ZnAl3 [#123] by rMS-RPBEl -> density of states within about 0.2 eV of the Fermi level 0.386 states/eV per atom
inverse perovskite Sc3InN, Pb_{In}, 1 out of 7 by PET-OMat-S (machine-learned potential) -> substitution energy 0.33 eV